{"compound": "In-Ga-Zn oxide (amorphous, 1:4:1 metal atomic ratio)", "system": "Ga atom (bonded to 4 O; 3.82 Å from the defect) at an O vacancy (charge 0; the missing O was bonded to 1 In, 1 Ga and 1 Zn; nearest metals Ga at 1.5 Å, In at 1.8 Å, Zn at 2.5 Å, Ga at 3.3 Å and Ga at 3.5 Å)", "method": "r2SCAN", "remark": "such values missed their lab check; a learned potential made the glass", "⁷¹Ga quadrupolar coupling constant C_Q [MHz]": 23.6, "asymmetry parameter of the nuclear quadrupole interaction": 0.27}